First-principles data

r2SCAN predicts that a Pb_In center (site 2 of 2) in In2Al2BAs5 (R3m) (1 out of 8) has a substitutional energy of 1.47 eV.

r2SCAN gives an Ag_Sn center in SnZrCl6 (R-3) (1 out of 4) a substitutional energy of 2.08 eV.

r2SCAN predicts that Se substituting for P (next to 4 In) in InGaPAs (P-4m2) (1 in 8) has a substitutional energy of 0.34 eV.

HSE06 gives a Pd_W center (12-fold site) in A15 W (1 out of 32) (remark: doubtful: it includes the strain energy of another functional's geometry) a substitutional energy of 0.46 eV.

r2SCAN+rVV10 predicts that a Zr_Nb center in β-Nb2C (1 out of 18) has a substitutional energy of 0.14 eV.

HSE06 predicts that a Zr_Ti center in TiV (P4/nmm) (1 out of 16) has a substitutional energy of 0.21 eV.

r2SCAN+D3(BJ) gives an As_Te center in HfVS2Te2 (P2/m) (1 out of 8) a substitutional energy of 1.00 eV.

HSE06 gives a Ti_Ca center in Ca2CoC (I-42d) (1 out of 12) a substitutional energy of 0.41 eV.

r2SCAN gives a Si_As center in Sr5As3 (P6_3/mcm) (1 out of 12) a substitutional energy of 2.23 eV.

r2SCAN gives an Ir_Rh center (site 1 of 2) in RhSi3As2 (P1) (1 out of 6) a substitutional energy of -0.07 eV.

HSE06 gives Nb substituting for Ta in Hf2TaMoSi2 (Pmc21) (1 in 4) a substitutional energy of -0.05 eV.

MACE-MPA-0 (machine-learned potential) gives Sb substituting for Te (site 3 of 8) in HfZr2PtTe8 (P3m1) (1 in 32) (remark: doubtful: it includes the strain energy of another functional's geometry) a substitutional energy of 1.36 eV.